formula	case	method	remark	quadrupole coupling eQVzz/h of ⁶⁹Ga [MHz]	field-gradient asymmetry η	net spin on the atom (in its Voronoi cell) [electrons]	net s spin on the atom (in its PAW sphere) [electrons]	net p spin on the atom (in its PAW sphere) [electrons]	net d spin on the atom (in its PAW sphere) [electrons]
hexagonal GaN	(V_Ga–Mn_Ga) defect complex, charge -3, spin 2, about Cs symmetry, nucleus: Ga with 4 N at 1.85 to 1.99 Å, 3.11 Å from the atom with the most spin, mean of 2 alike	HSE06	may be spin-contaminated	-32.9	0.27	0.008	0.002	0.003	0.002